Computed values

RbHO [Cmc21] by PBEsol => total (electronic + ionic) dielectric constant 9.4
Cr2Pt3 [I4/mmm], on the lattice of V2Pt3 by r2SCAN+SOC => DOS near E_F (about ±0.2 eV) 1.055 states/eV per atom, maximum atom-resolved spin moment 2.848 Bohr magnetons, largest orbital moment magnitude on any atom 0.065 Bohr magnetons
NaLaIn2Cl6 [R3] by HSE06 => θ_D from elastic constants 135.8 K
BaRh2Sb [R-3m] by MACE-MPA-0 (machine-learned potential) (remark: without LO-TO splitting) => highest optical phonon frequency at Γ 184 1/cm
LuIn2Te2S2 [Cm] by BEEF-vdW => calculated bandgap energy 0.00 eV
AlGa2P2Sb [Cm], +2% biaxial strain in the (100) plane, other dimensions held by r2SCAN => minimum optical phonon frequency ω_min at the Γ point (imaginary modes negative) 81.02 1/cm
BaCaBeSb2 [Cmc21], at 2 GPa by r2SCANh+SOC => calculated bandgap energy 0.55 eV
PbGe13 [I-4m2] by r2SCAN => calculated bandgap energy 0.00 eV
TaPt [P4/nmm] by HSE06 => calculated bandgap energy 0.00 eV [experiment: TaPt (phase not stated): band gap 0 eV (a metal, no gap)]
CoAlSi [P21/m] by LDA => DOS near E_F (about ±0.2 eV) 0.473 states/eV per atom, G_H 88.16 GPa, VRH Young's modulus 223.2 GPa, Hill-averaged Poisson ratio 0.266, polycrystalline longitudinal sound velocity 7.542 km s⁻¹, transverse elastic wave velocity in the polycrystal 4.259 km s⁻¹
kesterite Cu2ZnSiS4 by PBEsol (remark: without LO-TO splitting) => highest optical phonon frequency at Γ 481 1/cm
Ti6Zn4AlCd [C2/m] by optPBE-vdW (remark: doubtful) => heat of formation -0.18 eV/atom
alpha-Ge3N4 by r2SCAN => calculated bandgap energy 2.77 eV
CsAcSeTe [R3m], -0.8% uniaxial strain along [0001] by HSE06 => calculated bandgap energy 2.71 eV
MgCdZn2Te4 [R3m] by TASK => CBM effective mass 0.17 mₑ
Zn2ZrN2 [P-3m1], on the lattice of Mg2ZrN2 by PBEsol => minimum optical phonon frequency ω_min at the Γ point (imaginary modes negative) -36.21 1/cm
MgTe [P42/mnm], at 2 GPa by PBEsol => minimum optical phonon frequency ω_min at the Γ point (imaginary modes negative) -29.77 1/cm
Ir2PtZn4 [Cmmm] by PBEsol => heat of formation -0.24 eV/atom
Na6OTe2 [Fm-3m] by MACE-MPA-0 (machine-learned potential) (remark: without LO-TO splitting) => highest optical phonon frequency at Γ 421 1/cm
Ba3Hf2SnO9 [P-3m1] by PBEsol => minimum optical phonon frequency ω_min at the Γ point (imaginary modes negative) 89.59 1/cm, mean high-frequency relative permittivity 4.662, Tr(κ_L)/3 at 300 K 5.513 W/(m K), lattice contribution to the thermal conductivity normal to the c axis at 300 K 5.635 W/(m K), phonon thermal conductivity along the c-axis at 300 K 5.269 W/(m K), isotropic average of the lattice thermal conductivity tensor at 300 K in the absence of isotopic disorder 5.535 W/(m K)
FeMn4 [I4/m] by HISS (remark: not the ground state; doubtful) => calculated bandgap energy 0.00 eV
Sr2Ag [Pnnm], at 4 GPa by LDA => volume 34.0 A^3/atom
Y4GaN5 [C2/m] by PBEsol => heat of formation -1.41 eV/atom
AgMgZnGaS4 [I-4] by r2SCAN+D4 => total (electronic + ionic) dielectric constant 7.9